Q: What does r2SCAN give for a neutral H_i center in PdIrBaO6 (P312, no. 149) (27-site supercell)?
A: The total spin moment per cell is 7.997 Bohr magnetons and the maximum local spin moment is 1.202 Bohr magnetons.